| compound | space group | system | functional | remark | highest optical phonon frequency at Γ [cm⁻¹] |
|---|---|---|---|---|---|
| HgSeTeZn | R3m | lattice parameters set to CdHgSeTe values | MACE-MPA-0 (machine-learned potential) | without LO-TO splitting | 138 |